Simulation summary

- α-cristobalite SiO₂(101) with a surface Si-CH₃ density of 4.9 nm⁻², etch step (*O)3Si(CH3) + HF(g) + H2O(g) → (*O)3SiF + CH4(g) + H2O(g) (HF replacing CH3, with H2O as the proton's relay), cell area 1.63 nm²: HSE06-D3(BJ)//r2SCAN+rVV10 (remark: not checked against measurements) co-adsorption energy of the two reactant molecules (negative if bound) -0.85 eV, overall reaction energy (isolated reactants to isolated products) -1.50 eV, reaction energy from separated reactants to adsorbed products -1.90 eV, product desorption energy (total for both gas molecules) 0.40 eV